r2SCAN with semicore states predicts that an In atom (bonded to 5 O at 2.09 to 2.25 Å) in amorphous indium-zinc oxide (1:3 In:Zn) (defect-free quenched configuration #7) (remark: such values missed their lab check, which had only other elements; a learned potential made the glass) has a ¹¹⁵In quadrupole coupling C_Q (eQV_zz/h) of 320 MHz.
HSE06 ΔSCF on r2SCAN+rVV10 geometries predicts that a surface Hf atom (bonded to 5 O, and to S of the adsorbate; 1.6 Å below the adsorbate-free surface's top heavy atom) beside adsorbed atomic S on hydroxylated monoclinic HfO2 (-111) facet with 2.3 terminal OH and 2.3 μ-OH groups per nm² (adsorbed at a surface density of 0.76 × 10¹⁴ per cm²) (remark: its lab check passed, but had no case like this; a bond of the surface opens; less sure for a transition metal in a compound) has a Hf 4f7/2 core-level shift with respect to the substrate line of 0.02 eV.
PBEsol predicts that randomly placed Mo atoms on Ru sites in Ru (P63/mmc) (3.1 per 100 lattice sites) has a minimum Mo–Mo nearest-neighbor distance of 2.67 Å, a shortest Mo–Ru distance of 2.60 Å and a minimum Ru–Ru nearest-neighbor distance of 2.60 Å.
RPBE//r2SCAN+rVV10 predicts that initially bare rutile GeO2(110), after replacing 1.9 O per nm² by 2 Br each (1.07 nm² cell) (remark: sensitive to the slab's thickness) has a change in vacuum level on surface modification, aligned to the potential in the slab interior of -0.14 eV.
binary-encounter-Bethe (BEB) theory on G0W0 levels//ωB97X-D3(BJ) predicts that gaseous Mo(allyl)2 (name: bis(allyl)molybdenum) (remark: not checked against measurements; a ground state's spin is unsure) has a total EI cross section (50 eV) of 24.1 Å², a total EI cross section (70 eV) of 24.7 Å², a total EI cross section (100 eV) of 23.6 Å², a total EI cross section (200 eV) of 18.2 Å², a total EI cross section (500 eV) of 10.5 Å² and a total EI cross section (1000 eV) of 6.33 Å².
r2SCAN gives amorphous Ir45Ta55 with one Ta atom replaced by Be (mean value over the sites sampled) (remark: a learned potential made the glass) a μ(Be) of 0 μB and a shortest interatomic distance from Be of 2.43 Å.
r2SCAN+rVV10 gives the reaction O-VO(OiPr)2* + H2O → O-VO(OH)(OiPr)* + iPrOH (co-reactant's ligand exchange; following O-H* + VO(OiPr)3 → O-VO(OiPr)2* + iPrOH; the grafted V is bonded to one O of the surface) on OH-terminated α-cristobalite SiO2(101), 4.9 single SiOH/nm² (cell cross-section 1.63 nm² parallel to the surface) (remark: the reference surface relaxed to a lower form) a lower bound on the TS imaginary frequency of 295 cm⁻¹.
r2SCAN+rVV10 gives the band of the antisymmetric deformation of CH3 bonded to Al (mixed with the antisymmetric deformation of CH3 bonded to Al and Rh; 3 modes per cell) at the reacting site after the step AlMe3 → AlMe2* + Me* on pristine Rh(111) slab (cell covering 1.0 square nanometres) (remark: the product may have lower forms) a weight of the assigned motion in the band of 66 %.